{"compound": "α-quartz SiO2", "space_group": "P3221", "system": "F on O's site next to a vacancy of Si, charge -1, C1 symmetry, local vibrational mode: the 2nd highest of 2, mainly a stretch of Si-F, in a phonon gap", "method": "HSE06 at r²SCAN's lattice", "remark": "its lab check passed, but had no case like this", "harmonic wavenumber [cm-1]": 970}
{"compound": "β-Si₃N₄(0001) with 6.0 NH₂/nm² and 6.0 NH/nm²", "system": "band of the wag of NH2 bonded to Hf and Si (one mode per cell) at the reacting site after the step N-H* + Hf(NMe2)4 → N-Hf(NMe2)3* + HNMe2, 1.5 nm² cell", "method": "rev-vdW-DF2", "remark": "such values missed their lab check in r2SCAN+rVV10; the product may have lower forms", "harmonic wavenumber [cm-1]": 820}
{"compound": "clean Si(001)-2×1", "system": "band of the bend of SiH bonded to three Si (2 modes per cell) at the reacting site after the step Ge2H6(g) → Ge2H5* + H* (at neighbouring atoms of two dimers in one row (bare Si and bare Si)), 2.4 nm² cell", "method": "rev-vdW-DF2", "remark": "the product may have lower forms", "harmonic band position averaged over modes with intensities as weights [cm-1]": 600}
{"compound": "monoclinic HfO2", "space_group": "P21/c", "system": "Ti on Hf's site next to interstitial H, charge +1, C1 symmetry, local vibrational mode: the 2nd highest of 2, a bend or wag of H across its bond to O", "method": "r²SCAN", "harmonic wavenumber [cm-1]": 969}